First-principles data

With r2SCAN, we obtain for α-LiFeO2-type lithium indate a volumetric mass density of 5.86 g/cc, a formation energy with respect to competing phases of -42 meV atom⁻¹ and a cohesive energy E_c of 4.36 eV atom⁻¹.
With the study of adsorption in HSE06 (starting from r²SCAN's structures), we obtain for the (100) surface of CaAl₄O₇ (monocalcium dialuminate) (space group C2/c) a HSE06 adsorption energy of H of 2.28 eV.